Computed values

At the DFT-r2SCAN level, zinc-blende GaAs in F-43m (remark: doubtful: it includes the strain energy of another functional's geometry) shows a formation energy from the elements of -0.46 eV per atom. When it is measured, the formation enthalpy is -17 kcal/mol (298 K).